First-principles data

Formula	System	Method	Remark	Result
BCl3(ads) → BCl2(ads) + Cl(ads) on Mo(321) at a B precoverage of 23.4 nm⁻²	lateral cell area: 1.11 nm²	rev-vdW-DF2	this method missed its lab check on clean surfaces' barriers; the surface itself rearranges; the layer rearranges into a lower form than its reference; an adsorbed state may be short-lived; the layer has a lower arrangement that the search missed; the saddle has no imaginary mode on a rigid slab; counts from the reactant's rearranged layer	activation barrier from the adsorbed reactant 0.02 eV
SiHOCH(CH2N(CH3)2)(CH3)* → SiOCH(CH2N(CH3)2)(CH3)* + H* on the Cu(111) surface	-	rev-vdW-DF2	this method missed its lab check; a lower path, on which other bonds change too, may exist	activation barrier from the adsorbed reactant 0.54 eV
the reaction C2H5* → CH3* + CH2* on Al-terminated θ-CuAl2(001)	-	optB88-vdW//rev-vdW-DF2	the same calculation in rev-vdW-DF2 missed its lab check	activation barrier from the adsorbed reactant 1.75 eV
SiCl2OH(ads) → SiClOH(ads) + Cl(ads) on Si-terminated tetragonal MoSi2(112)	-	RPBE//rev-vdW-DF2	the saddle has no imaginary mode on a rigid slab	activation barrier from the adsorbed reactant 0.14 eV
CH3CH(CH2)NCHCNC(CH2)CH2* dissociation to CH3CH(CH)NCHCNC(CH2)CH2* + H* at the (111) surface of nickel	-	RPBE//rev-vdW-DF2	-	activation barrier from the adsorbed reactant 0.50 eV
reaction Ru(cymene)(tmm)* → Ru(CH2C(CH)CH2)(cymene)* + H* on Ru(0001) precovered with 5.0 H per nm²	1.59 nm² cell, cymene: p-cymene, tmm: trimethylenemethane	optB88-vdW//rev-vdW-DF2	the same calculation in rev-vdW-DF2 missed its lab check on clean surfaces' barriers; the search may have missed a lower arrangement of the layer	activation barrier from the adsorbed reactant 0.61 eV
reaction Ru(C6H6)* → Ru(cyclo[CCHCHCHCHCH])* + H* on Ru/Si-terminated CsCl-type RuSi(110)	-	optB88-vdW//rev-vdW-DF2	the same calculation in rev-vdW-DF2 missed its lab check	activation barrier from the adsorbed reactant 1.78 eV
Rh–O bond cleavage in adsorbed RhO on Rh(111), leaving Rh* and O*	-	r2SCAN+rVV10//rev-vdW-DF2	the same calculation in rev-vdW-DF2 missed its lab check; the slab's lower magnetic state isn't used	activation barrier from the adsorbed reactant 0.14 eV
cleavage of fluorine from surface-bound SiF2, with SiF and F both staying adsorbed, on TaSi2(10-12) terminated by silicon	-	optB88-vdW//rev-vdW-DF2	the same calculation in rev-vdW-DF2 missed its lab check; the surface itself rearranges	activation barrier from the adsorbed reactant 0.48 eV; energy of the transition state relative to the gas-phase reactant -1.22 eV
reaction cyclo[CH2CH2CH2CH2CHCH]* → cyclo[CH2CH2CH2CHCHCH]* + H* on Si-terminated C49-TiSi2(021) (axes a < c < b)	-	optB88-vdW//rev-vdW-DF2	the same calculation in rev-vdW-DF2 missed its lab check	activation barrier from the adsorbed reactant 1.09 eV; energy of the transition state relative to the gas-phase reactant -0.08 eV
the reaction CpH* → (Cp)* + H* on Al/Co-terminated CoAl(110)	-	rev-vdW-DF2	this method missed its lab check	activation barrier from the adsorbed reactant 0.81 eV; energy of the transition state relative to the gas-phase reactant -1.19 eV
reaction Ir(EtCp)(chd)* → Ir(EtCp)* + chd* on Ir(111) precovered with 1.2 (EtCp) per nm²	1.61 nm² cell, chd: 1,3-cyclohexadiene	optB88-vdW//rev-vdW-DF2	the same calculation in rev-vdW-DF2 missed its lab check on clean surfaces' barriers	activation barrier from the adsorbed reactant 2.60 eV; energy of the transition state relative to the gas-phase reactant 1.40 eV
SiClI(ads) → SiCl(ads) + I(ads) on Si-terminated tetragonal WSi2(112)	-	RPBE//rev-vdW-DF2	the saddle is mainly another motion than the bond's breaking	activation barrier from the adsorbed reactant 0.08 eV
the reaction SiH2I2* → SiH2I* + I* on Si-terminated MnP-type RhSi(011) (axes b < a < c)	-	RPBE//rev-vdW-DF2	it probably has a faster way to split; the reactant is unbound in this method, so this means little	activation barrier from the adsorbed reactant 0.63 eV
reaction CpH* → (Cp)* + H* on N-terminated ε-TaN(10-11)	-	r2SCAN+rVV10//rev-vdW-DF2	the same calculation in rev-vdW-DF2 missed its lab check	activation barrier from the adsorbed reactant 1.38 eV; energy of the transition state relative to the gas-phase reactant -1.68 eV
reaction AlH2(N(CH3)3)* → AlH(N(CH3)3)* + H* on Al-terminated γ-TiAl(110)	-	optB88-vdW//rev-vdW-DF2	the same calculation in rev-vdW-DF2 missed its lab check	activation barrier from the adsorbed reactant 0.21 eV
cleavage of hydrogen from surface-bound SiHCl, with SiCl and H both staying adsorbed, on NbSi2(10-12) terminated by silicon	-	r2SCAN+rVV10//rev-vdW-DF2	the same calculation in rev-vdW-DF2 missed its lab check	activation barrier from the adsorbed reactant 0.04 eV
reaction Co(iPr-amd)2* → Co(CH3CH(CH2)NC(CH3)NCH(CH3)CH3)(iPr-amd)* + H* on Co/Si-terminated CoSi(100)	iPr-amd: N,N'-diisopropylacetamidinate	optB88-vdW//rev-vdW-DF2	the same calculation in rev-vdW-DF2 missed its lab check; close to its periodic image, so may depend on the cell's size; the barrier may be too low, as DFT didn't follow the whole path	activation barrier from the adsorbed reactant 0.62 eV